Rh1 Sn1 Tb1 (P-62m, No. 189) by r²SCAN => electric field gradient Vzz at Sn -7.08 ×10²¹ V/m², asymmetry parameter η of the Sn EFG tensor 0.23
P1 Se5 Ti4 (C2/m, No. 12) by r²SCAN => electric field gradient Vzz at P -0.68 ×10²¹ V/m², asymmetry parameter η of the P EFG tensor 0.19
Ba1 Ru4 Si4 (P4_2/n, No. 86) by r²SCAN => electric field gradient Vzz at Ba 15.2 ×10²¹ V/m², asymmetry parameter η of the Ba EFG tensor 0.00, magnitude of the Ba quadrupole coupling constant 86.6 MHz, highest pure quadrupole resonance frequency of barium 43.3 MHz, electric field gradient Vzz at Ru 2.37 ×10²¹ V/m², asymmetry parameter η of the Ru EFG tensor 0.88
MnCo2 (C2/m) by r²SCAN => electric field gradient Vzz at Mn 1.07 ×10²¹ V/m², asymmetry parameter η of the Mn EFG tensor 0.10, magnitude of the Mn quadrupole coupling constant 8.56 MHz, highest pure quadrupole resonance frequency of manganese 2.56 MHz
Fe1 O8 Tc2 (C2/m, No. 12) by r2SCAN+rVV10 => electric field gradient Vzz at Fe 5.45 ×10²¹ V/m², asymmetry parameter η of the Fe EFG tensor 0.72, electric field gradient Vzz at Tc 3.08 ×10²¹ V/m², asymmetry parameter η of the Tc EFG tensor 0.23, magnitude of the Tc quadrupole coupling constant 9.59 MHz, highest pure quadrupole resonance frequency of technetium 1.59 MHz
Ca3 Cu3 Mg1 (Cmcm, No. 63) by r²SCAN => electric field gradient Vzz at Mg 1.50 ×10²¹ V/m², asymmetry parameter η of the Mg EFG tensor 0.01, magnitude of the Mg quadrupole coupling constant 7.23 MHz, highest pure quadrupole resonance frequency of magnesium 2.17 MHz
Cu1 Ni2 O8 P2 (P2_1/c, No. 14) by r2SCAN+U => electric field gradient Vzz at Cu -12.9 ×10²¹ V/m², asymmetry parameter η of the Cu EFG tensor 0.09, magnitude of the Cu quadrupole coupling constant 68.6 MHz, highest pure quadrupole resonance frequency of copper 34.3 MHz, electric field gradient Vzz at Ni 5.42 ×10²¹ V/m², asymmetry parameter η of the Ni EFG tensor 0.35
Ag1 Ca4 Sn3 (P4/mmm, No. 123) by r²SCAN => electric field gradient Vzz at Ca 0.55 ×10²¹ V/m², asymmetry parameter η of the Ca EFG tensor 0.51, magnitude of the Ca quadrupole coupling constant 0.542 MHz, highest pure quadrupole resonance frequency of calcium 0.113 MHz, electric field gradient Vzz at Ag 0.61 ×10²¹ V/m², asymmetry parameter η of the Ag EFG tensor 0.00
Cl5 K2 U1 (Pnma, No. 62) by r2SCAN+U => electric field gradient Vzz at K 0.82 ×10²¹ V/m², asymmetry parameter η of the K EFG tensor 0.90, magnitude of the K quadrupole coupling constant 1.19 MHz, highest pure quadrupole resonance frequency of potassium 0.673 MHz
La2 Mg1 S5 Zn1 (Cmc2_1, No. 36) by r²SCAN => electric field gradient Vzz at Mg -0.62 ×10²¹ V/m², asymmetry parameter η of the Mg EFG tensor 0.67, magnitude of the Mg quadrupole coupling constant 2.99 MHz, highest pure quadrupole resonance frequency of magnesium 0.835 MHz, electric field gradient Vzz at Zn 6.00 ×10²¹ V/m², asymmetry parameter η of the Zn EFG tensor 0.18
Ca1 Mg6 Zn2 (P4/mmm, No. 123) by r²SCAN => electric field gradient Vzz at Ca 0.65 ×10²¹ V/m², asymmetry parameter η of the Ca EFG tensor 0.00, magnitude of the Ca quadrupole coupling constant 0.643 MHz, highest pure quadrupole resonance frequency of calcium 0.138 MHz, electric field gradient Vzz at Zn -2.01 ×10²¹ V/m², asymmetry parameter η of the Zn EFG tensor 0.00
Co1 Cs2 F4 (I4/mmm, No. 139) by r2SCAN+U => electric field gradient Vzz at Cs 1.98 ×10²¹ V/m², asymmetry parameter η of the Cs EFG tensor 0.05, magnitude of the Cs quadrupole coupling constant 0.164 MHz, highest pure quadrupole resonance frequency of cesium 0.035 MHz, electric field gradient Vzz at Co 8.92 ×10²¹ V/m², asymmetry parameter η of the Co EFG tensor 0.39
Cs1 H1 O5 Si2 (Pnma, No. 62) by r²SCAN => electric field gradient Vzz at Cs 10.3 ×10²¹ V/m², asymmetry parameter η of the Cs EFG tensor 0.37, magnitude of the Cs quadrupole coupling constant 0.850 MHz, highest pure quadrupole resonance frequency of cesium 0.180 MHz, electric field gradient Vzz at H 0.40 ×10²¹ V/m², asymmetry parameter η of the H EFG tensor 0.26
Ca1 Ge1 Ir1 O6 (P-31c, No. 163) by r²SCAN => electric field gradient Vzz at Ca -1.59 ×10²¹ V/m², asymmetry parameter η of the Ca EFG tensor 0.08, magnitude of the Ca quadrupole coupling constant 1.57 MHz, highest pure quadrupole resonance frequency of calcium 0.335 MHz, electric field gradient Vzz at Ge 1.82 ×10²¹ V/m², asymmetry parameter η of the Ge EFG tensor 0.06
Zn6Ga12Al (R-3) by r²SCAN => electric field gradient Vzz at Zn 2.44 ×10²¹ V/m², asymmetry parameter η of the Zn EFG tensor 0.67, magnitude of the Zn quadrupole coupling constant 7.20 MHz, highest pure quadrupole resonance frequency of zinc 2.01 MHz, electric field gradient Vzz at Al 3.38 ×10²¹ V/m², asymmetry parameter η of the Al EFG tensor 0.00
C2H6O2S (Cmcm, No. 63) by r2SCAN+rVV10 => electric field gradient Vzz at C 2.16 ×10²¹ V/m², asymmetry parameter η of the C EFG tensor 0.11, electric field gradient Vzz at O 12.4 ×10²¹ V/m², asymmetry parameter η of the O EFG tensor 0.09, magnitude of the O quadrupole coupling constant 7.70 MHz, highest pure quadrupole resonance frequency of oxygen 2.31 MHz